Calculated properties

Formula & Space group & Case & Theory & Remark & Result \\
\hline
HfZrO4 & Pc & Ga on Hf's site next to Y on Zr's site, polar orthorhombic phase, Hf and Zr in alternate (001) planes, charge 0, atom: O with 1 O at 1.50 Å, 1 Ga at 1.94 Å and 1 Zr at 2.32 Å, 1.9 Å from the defect & HSE06 ΔSCF on r2SCAN geometries & such values missed their lab check & core-level O 1s binding-energy shift (relative to the same site in the perfect crystal) 2.81 eV; core-level O 1s binding-energy shift (relative to the mean over O's sites in the perfect crystal) 2.57 eV \\
3C-gallium monophosphide & - & manganese substituting for gallium, total spin moment of 4 μB in the 0 charge state and 5 μB in the -1 charge state & HSE06 & such barriers missed their lab check, and real ones can be far lower & Marcus capture barrier (hole capture at charge -1) 0.08 eV \\
(CH₃)₂NNH₂(a) → CH₃N(CH₂)NH₂(a) + H(a) on the Mo(110) surface with a preadsorbed chlorine density of 8.0 atoms/nm² & - & lateral cell area: 1.12 nm² & harmonic transition-state theory on rev-vdW-DF2 & this method missed its lab check on clean surfaces' barriers; the barrier may be too high, as the path starts above the reactants' lowest state; may be too fast, as any rise to the separated fragments isn't counted & log10 of the reaction probability per collision from the gas (300 °C, if the layer doesn't block it) -10.6 \\
amorphous Al2O3 on amorphous In3GaZn2O8 & - & Al atom (bonded to 3 O at 1.71 to 1.78 Å and 1 N at 1.89 Å; bonded to the added N; 0.5 Å into the amorphous Al2O3 from the interface) at an O vacancy with added N (charge +1; 0.1 Å into the amorphous In3GaZn2O8 from the interface) in a stack & HSE06 & one small model of the interface & intrinsic-atomic-orbital (IAO) charge of Al (ground state) 1.31 e \\
HF₂⁻-induced splitting of GeH₂(SiH₃)-SiH₃ (SiGe model cluster) at its Ge–Si bond under aqueous conditions & - & no further explicit waters, etchant at 1 mol/L, direct path with no adduct & r2SCAN-D4/SMD//B3LYP-D4 & this method missed its lab check; the change with temperature is unreliable; with so few waters the barrier may be far off; ωB97M-V's barriers for Ge and SiGe are far above those from measured etch rates & log10 of the Eyring rate per bond in s⁻¹ (80 °C, 1 mol/L of etchant) -8.4 \\
elemental silicon-I & - & complex of zinc on a lattice site and selenium on a lattice site, total spin moment of 1 μB in the +1 charge state and 0 μB in the 0 charge state & HISS & such values missed their lab check & vertical emission energy if radiative (electron capture at charge +1) 1.08 eV; vertical photoionization energy (hole release from charge +1) 0.34 eV \\
bare InAs(110) & - & band of the symmetric C-H stretch of CH3 bonded to N (one mode per cell) at the reacting site after the step SiMe3(NMe2) → SiMe3* + NMe2*, 1.6 nm² cell & PBEsol & not checked against measurements; the product may have lower forms & infrared intensity (per cell, field normal to the surface) 0.1 km/mol \\
gaseous SiCl2(NMe2) & - & name: dichloro(dimethylamido)silicon & binary-encounter-Bethe (BEB) theory on G0W0 levels//ωB97X-D3(BJ) & not checked against measurements & total electron-impact ionization cross section at 70 eV 18.3 Å²; total electron-impact ionization cross section at 100 eV 17.5 Å²; total electron-impact ionization cross section at 200 eV 13.6 Å²; total electron-impact ionization cross section at 500 eV 7.79 Å²; total electron-impact ionization cross section at 1000 eV 4.68 Å² \\